| crystal | symmetry | case | method | remark | result |
|---|---|---|---|---|---|
| MoW₂O₉ | Cmmm, No. 65 | (010) plane strained biaxially by +3%, remaining dimensions unchanged | PET-OMat-S (machine-learned potential) | - | energy relative to the unstrained cell 37.57 meV/atom; mean in-plane stress, positive in tension 12.05 GPa |
| SnGeSiN₄ | Pm, No. 6 | +3.6% shear, axes [010] and [001] | PET-OMat-S (machine-learned potential) | - | energy relative to the unstrained cell 2.228 meV/atom; shear stress 1.625 GPa |
| PbSnZr₂Ba₄O₁₂ | I4/mmm, No. 139 | +2.25% shear, axes [110] and [001] | SevenNet-l3i5 (machine-learned potential) | - | energy relative to the unstrained cell 1.814 meV/atom; shear stress 1.674 GPa |
| tetragonal Ruddlesden-Popper Hf₂Sr₃O₇ | I4/mmm, No. 139 | under uniaxial strain of -2% in the [110] direction | SevenNet-l3i5 (machine-learned potential) | - | energy relative to the unstrained cell 3.516 meV/atom; uniaxial stress, positive in tension -3.760 GPa |
| Sn₄Ge₇Si | P3m1, No. 156 | -1.6% (0001) biaxial strain | PET-OMAD-S (machine-learned potential) | - | energy relative to the unstrained cell 4.362 meV/atom; mean in-plane stress, positive in tension -1.698 GPa |
| BST50 (BaSrTi₂O₆) | Fm3̄m, No. 225 | +1.5% shear, axes [110] and [001] | DFT-PBE | - | energy relative to the unstrained cell 1.026 meV/atom; shear stress 1.730 GPa |
| TaZrHfSe₆ | - | two-dimensional structure, in-plane εxx = εyy = +0.75% | PET-MAD-S 1.6 (machine-learned potential) | - | energy relative to the unstrained cell 1.235 meV/atom; mean in-plane stress, positive in tension 0.656 N/m |
| Al₃NPAs | P3m1, No. 156 | under uniaxial strain of -2.4% in the [0001] direction | r²SCAN+D4 | - | energy relative to the unstrained cell 6.509 meV/atom; uniaxial stress, positive in tension -4.898 GPa |
| PZT 50/50 (Pb₂ZrTiO₆) | I4/m, No. 87 | +3% (001) biaxial strain | MACE-MPA-0 (machine-learned potential) | - | energy relative to the unstrained cell 18.31 meV/atom; mean in-plane stress, positive in tension 6.961 GPa |
| wurtzite aluminum phosphide | - | under uniaxial strain of +2% in the [11̄00] direction | DFT-PBEsol | - | energy relative to the unstrained cell 3.094 meV/atom; uniaxial stress, positive in tension 2.398 GPa |
| GeSSe | Cc, No. 9 | under uniaxial strain of -1% in the [001] direction | DFT-PBEsol | - | energy relative to the unstrained cell 0.301 meV/atom; uniaxial stress, positive in tension -0.369 GPa |
| SnGe₃Si₁₂ | R3m, No. 160 | (0001) plane strained biaxially by +1.5%, remaining dimensions unchanged | DFT-PBEsol | - | energy relative to the unstrained cell 5.725 meV/atom; mean in-plane stress, positive in tension 2.850 GPa |
| BiSbSe₃ | - | two-dimensional structure, in-plane εxx = εyy = +2.4% | DFT-PBEsol | - | energy relative to the unstrained cell 8.472 meV/atom; mean in-plane stress, positive in tension 1.937 N/m |
| bct tin | I4/mmm, No. 139 | -1.2% (110) biaxial strain | LAK | doubtful | energy relative to the unstrained cell 0.477 meV/atom |
| trigonal Se | P3221 | +2.4% biaxial strain in the (11-20) plane | PBE+D3 | - | energy relative to the unstrained cell 4.712 meV/atom; mean in-plane stress, positive in tension 1.420 GPa |
| barium aluminum tantalate (Ba₂AlTaO₆) | P4/mmm, No. 123 | +5.4% shear, axes [100] and [001] | DFT-r2SCAN | - | energy relative to the unstrained cell 15.65 meV/atom; shear stress 7.221 GPa |
| ZrNb7 | P2/m | -2.25% biaxial strain in the (100) plane, other dimensions held | GFN1-xTB (tight binding) | doubtful: it relaxed to a cell whose proportions differ from the given one's by over 8% | energy relative to the unstrained cell 15.11 meV/atom; mean in-plane stress, positive in tension -6.990 GPa |
| GaInO₃ | R3c, No. 161 | (101̄0) plane strained biaxially by +2%, remaining dimensions unchanged | DFT-PBEsol | - | energy relative to the unstrained cell 9.370 meV/atom; mean in-plane stress, positive in tension 6.932 GPa |
| GaPtOsMn | R3m, No. 160 | under uniaxial strain of +3% in the [0001] direction | PET-OMat-S (machine-learned potential) | - | energy relative to the unstrained cell 9.903 meV/atom; uniaxial stress, positive in tension 7.049 GPa |
| Fe4GeSi3 | R3 | +1% biaxial strain in the (0001) plane | DFT-PBEsol | - | energy relative to the unstrained cell 3.040 meV/atom; mean in-plane stress, positive in tension 4.449 GPa |
| Ni₂CoFe₂ | R3̄m, No. 166 | (0001) plane strained biaxially by +1.5%, remaining dimensions unchanged | MACE-MPA-0 (machine-learned potential) | - | energy relative to the unstrained cell 6.476 meV/atom; mean in-plane stress, positive in tension 5.802 GPa |
| CdMgSSe | P3m1, No. 156 | -2.4% (101̄0) biaxial strain | SevenNet-l3i5 (machine-learned potential) | - | energy relative to the unstrained cell 6.602 meV/atom; mean in-plane stress, positive in tension -1.655 GPa |
| silicon pyrophosphate (SiP₂O₇) | P6₃/m, No. 176 | -1% (0001) biaxial strain | PET-OMAD-S (machine-learned potential) | - | energy relative to the unstrained cell 1.050 meV/atom; mean in-plane stress, positive in tension -1.452 GPa |
| NaMgBO3 | C2/c | +0.5% uniaxial strain along [100] | DFT-PBEsol | - | energy relative to the unstrained cell 0.159 meV/atom; uniaxial stress, positive in tension 0.996 GPa |
| Ga₃InTeSe₃ | P3m1, No. 156 | -1.5% (0001) biaxial strain | PBE+D3(BJ) | - | energy relative to the unstrained cell 3.857 meV/atom; mean in-plane stress, positive in tension -1.498 GPa |
| TiSiN₂O | Cc, No. 9 | under uniaxial strain of -1% in the [001] direction | DFT-PBEsol | - | energy relative to the unstrained cell 0.571 meV/atom; uniaxial stress, positive in tension -1.235 GPa |
| Li2ZrWO6 | R3 | -3% biaxial strain in the (0001) plane | SevenNet-0+D3(BJ) (machine-learned potential) | - | energy relative to the unstrained cell 12.29 meV/atom; mean in-plane stress, positive in tension -6.140 GPa |
| ZnMgO₂ | P4̄m2, No. 115 | +0.5% (001) biaxial strain | rigid-ion Morse (force field) | - | energy relative to the unstrained cell 0.119 meV/atom; mean in-plane stress, positive in tension 0.321 GPa |
| Co7Ge4 | P-6m2 | +1.5% biaxial strain in the (0001) plane, other dimensions held | SevenNet-0 (machine-learned potential) | - | energy relative to the unstrained cell 6.640 meV/atom; mean in-plane stress, positive in tension 5.530 GPa |
| MoNbTa₂C₄ | C2/m, No. 12 | +1.5% (100) biaxial strain | MACE-MPA-0 (machine-learned potential) | - | energy relative to the unstrained cell 8.878 meV/atom; mean in-plane stress, positive in tension 8.333 GPa |
| Hf4CN3 | Cmmm | +3% uniaxial strain along [100] | PET-MAD-S 1.6 (machine-learned potential) | - | energy relative to the unstrained cell 10.41 meV/atom; uniaxial stress, positive in tension 9.460 GPa |
| AgF | Pm-3m | +1% biaxial strain in the (001) plane | SCAN | - | energy relative to the unstrained cell 0.599 meV/atom; mean in-plane stress, positive in tension 1.168 GPa |